Simulation summary

Calculations on ScTaO4 [Cmmm] with HSE06 yield a calculated band gap of 3.73 eV.
With r2SCAN, we obtain for hexagonal TaSSe [P-6m2] an electronic density of states near the Fermi level (within about 0.2 eV) of 0.751 states/eV per atom.
With PBE, we obtain for tetragonal LaNdCuO4 [I4mm] (-0.8% uniaxial deformation along [110]) an atomic volume of 13.9 Å³/atom.
With PBE, we obtain for orthorhombic VSi [Cmmm] a calculated band gap of 0.00 eV.
With PET-MAD-S 1.6 (machine-learned potential), we obtain for hexagonal MoRu [P-6m2] ((0001) in-plane biaxial strain of +0.8%) an atomic volume of 14.7 Å³/atom.
With PBEsol, we obtain for tetragonal HfZr2NbO8 [P-4m2] ((110) in-plane biaxial strain of +3%) an atomic volume of 11.3 Å³/atom.
Calculations on Ge7Si [Pmn21] with r2SCAN yield a G_VRH of 57.58 GPa, a Young's modulus (Voigt–Reuss–Hill average) of 137.6 GPa, an isotropic Poisson ratio (VRH) of 0.194, a Vickers hardness HV from an empirical formula of 8.695 GPa and a longitudinal wave velocity of the polycrystalline aggregate of 5.526 km/s.
With PBEsol, we obtain for tetragonal PbCaHf2O6 [P4/mmm] a ρ_calc of 8.532 g/cm3, a mean NN distance of 2.208 Å, an a of 5.777 Å, a unit-cell edge length c of 4.084 Å and a Pb-site bond length averaged over the 12 nearest neighbours of 2.908 Å.